Computed values

Within r2SCAN, W₂Ta in Cmcm (constrained to the W₂Mo lattice) is found to have a ⟨dNN⟩ of 2.698 Å and an average distance from the Ta site to its 8 nearest neighbors of 2.754 Å.

Within PBEsol, Li₂CuP in F4̄3m (remark: doubtful: two programs disagree under PBEsol) is found to have an average κL at 300 K of 2.752 W/m-K and an average lattice thermal conductivity of the isotopically pure crystal at 300 K of 2.790 W/m-K.